DFT results

Task: estimate the TASK result for orthorhombic cadmium diphosphide (at 4 gigapascals).
Answer: hole eff. mass (directional harmonic avg.) 0.530 mₑ

Task: estimate the SCAN result for Mg2PbSnSe2Te2 (P3m1).
Answer: hole eff. mass (directional harmonic avg.) 0.507 mₑ and median optical transition energy 3.927 eV

Q: What does r2SCAN+rVV10 give for ordered Sn0.5Ge0.5Se (Pmn21) (uniaxial strain ε = -0.5% along [100])?
A: The hole eff. mass (directional harmonic avg.) is 0.279 mₑ, the strain-induced change in total energy is 0.113 meV atom⁻¹ and the stress along the uniaxial loading direction (positive for tension) is -0.274 GPa.

Task: estimate the vdW-DF-C09 result for Na3NbS2Se2 (Cmm2) (remark: doubtful).
Answer: hole eff. mass (directional harmonic avg.) 4.180 mₑ

Task: estimate the r²SCAN result for ordered PbMg3Se2Te1.5S0.5 (Fmm2) (remark: doubtful).
Answer: hole eff. mass (directional harmonic avg.) 2.045 mₑ

Q: What does GLLB-SC give for quartz (silica) (P3221) (shear strain of +4.5% between the [0001] and [11-20] directions)?
A: The hole eff. mass (directional harmonic avg.) is 3.089 mₑ.

Q: What does DFT-LDA give for C4H3F2N (Pbca) (at 2 GPa)?
A: The hole eff. mass (directional harmonic avg.) is 1.934 mₑ.

Task: estimate the GGA-PBEsol result for ordered AlAs0.8Sb0.2 (I-4) (uniaxial strain ε = +1.5% along [001]).
Answer: hole eff. mass (directional harmonic avg.) 0.225 mₑ, strain-induced change in total energy 1.129 meV atom⁻¹ and stress along the uniaxial loading direction (positive for tension) 1.040 GPa

Q: What does mBEEF give for ordered Hg0.4Zn0.6S (R3m)?
A: The hole eff. mass (directional harmonic avg.) is 0.420 mₑ.

Q: What does rVV10 give for C12H14Cl2P2O8 (P-1) (remark: doubtful)?
A: The hole eff. mass (directional harmonic avg.) is 2.936 mₑ.

Task: estimate the TASK result for AgAu3Bi4O8 (R-3m).
Answer: hole eff. mass (directional harmonic avg.) 1.041 mₑ

Task: estimate the r2SCAN+D4 result for Yb4Bi2O (ytterbium bismuth oxide) (I4/mmm) (remark: 4f levels left out).
Answer: hole eff. mass (directional harmonic avg.) 0.170 mₑ and median optical transition energy 3.719 eV

Task: estimate the rVV10 result for CS14 (R-3m) (at 1.5 gigapascals).
Answer: hole eff. mass (directional harmonic avg.) 3.160 mₑ

Q: What does DFT-LDA give for C6H6N2O2Te (P-1) (at 2 gigapascals) (remark: doubtful)?
A: The hole eff. mass (directional harmonic avg.) is 1.830 mₑ.

Task: estimate the GGA-PBEsol result for ordered Ga0.125Al0.875Sb0.25As0.75 (Pm).
Answer: hole eff. mass (directional harmonic avg.) 0.203 mₑ

Q: What does GLLB-SC give for chalcopyrite ZnSiP2 (I-42d) (-1.6% biaxial strain in the (110) plane)?
A: The hole eff. mass (directional harmonic avg.) is 0.319 mₑ.
As measured, unstrained ZnSiP2 (I-42d) has a hole mass of 0.4 m_e.

Q: What does GGA-PBEsol give for Cs2LuScS4 (cesium lutetium scandium sulfide) (R-3m)?
A: The hole eff. mass (directional harmonic avg.) is 0.512 mₑ, the Hill shear modulus is 30.41 GPa, the aggregate Young's modulus Y (VRH) is 75.59 GPa, the stiffness matrix element C11 is 88.85 GPa and the stiffness matrix element C12 is 24.76 GPa.

Q: What does GGA-PBEsol give for HfNF (R-3m)?
A: The hole eff. mass (directional harmonic avg.) is 1.364 mₑ, the Hill shear modulus is 66.43 GPa, the aggregate Young's modulus Y (VRH) is 178.6 GPa, the stiffness matrix element C11 is 326.2 GPa and the stiffness matrix element C12 is 165.7 GPa.

Q: What does vdW-DF-cx give for Sr2NH (Fd-3m)?
A: The hole eff. mass (directional harmonic avg.) is 4.342 mₑ.

Q: What does r2SCAN+rVV10 give for HfPtS4 (hafnium platinum sulfide) (P1) (at 1.5 gigapascals)?
A: The hole eff. mass (directional harmonic avg.) is 0.956 mₑ.

Q: What does HSE give for ordered KTa0.5Nb0.5O3 (Imm2) (remark: doubtful)?
A: The hole eff. mass (directional harmonic avg.) is 1.421 mₑ.

Task: estimate the GGA-PBEsol result for thortveitite-type indium germanate (C2/m) (shear strain of +3% between the [001] and [010] directions).
Answer: hole eff. mass (directional harmonic avg.) 1.198 mₑ, strain-induced change in total energy 2.280 meV atom⁻¹ and shear stress 1.860 GPa

Q: What does DFT-LDA give for Mg7SnO8 (R-3m)?
A: The hole eff. mass (directional harmonic avg.) is 1.416 mₑ.

Q: What does r²SCAN give for AuCuCs2Cl2Br4 (I4/mmm) (uniaxial strain ε = -3% along [100]) (remark: doubtful)?
A: The hole eff. mass (directional harmonic avg.) is 0.315 mₑ.